{"compound": "Tl₂MgGeSe₄", "space_group": "C2/c, #15", "method": "DFT-HSE06", "calculated minimum vertical gap between the valence and conduction bands [eV]": 1.39, "calculated band gap with SOC [eV]": 1.31}
{"compound": "CsInWO4BrCl", "space_group": "P-1", "method": "Boltzmann equation in r2SCAN", "wave-like tunneling fraction of the lattice thermal conductivity at room temperature from the Boltzmann transport equation with r2SCAN [%]": 37.93, "highest-to-lowest directional ratio of lattice thermal conductivity κ_l at room temperature obtained by solving the BTE with r2SCAN force constants": 2.01, "minimum over directions of the lattice thermal conductivity κ_l at room temperature from r2SCAN Boltzmann transport [W/m·K]": 0.35, "average phonon linewidth-to-frequency ratio at room temperature from the Boltzmann transport equation with r2SCAN [%]": 5.95, "κ_l,avg at room temperature (r²SCAN) [W/m·K]": 0.52}
{"compound": "Mn3ScO6", "space_group": "Ibca", "method": "DFT-r2SCAN", "volume [Å^3/atom]": 11}
{"compound": "Tl₂V₃O₇ (thallium vanadium oxide)", "space_group": "C2/m, #12", "method": "r2SCAN+U", "magnetization M [Bohr magnetons per atom]": 0.0}